HSE06 + SOC predicts that CaBi2Te4 (R-3m) has a undoped Seebeck coefficient with scattering by density of states (300 K) of -246 μV/K, a undoped Seebeck coefficient with scattering by density of states (600 K) of -148 μV/K and a undoped Seebeck coefficient with scattering by density of states (900 K) of -103 μV/K.
HSE06 + SOC predicts that Sr3Ca3As4P2 (P-62m) has a undoped Seebeck coefficient (a, 300 K) of 518 μV/K, a undoped Seebeck coefficient (a, 600 K) of 358 μV/K, a undoped Seebeck coefficient (a, 900 K) of 321 μV/K, a undoped Seebeck coefficient (c, 300 K) of -813 μV/K, a undoped Seebeck coefficient (c, 600 K) of -503 μV/K and a undoped Seebeck coefficient (c, 900 K) of -396 μV/K.
r2SCAN+rVV10 predicts that WMoSe4 (P-6m2) (at 300 K) has a median speed (heat carriers along the best direction) of 2.3 km/s and a median lifetime (heat carriers along the best direction) of 43 ps.
r2SCAN + SOC predicts that holes in Ag2SeO3 (P21/c) has a highest power factor over relaxation time (300 K) of 14 ×10¹⁰ W/(m K² s), a highest power factor over relaxation time (600 K) of 24 ×10¹⁰ W/(m K² s) and a highest power factor over relaxation time (900 K) of 29 ×10¹⁰ W/(m K² s).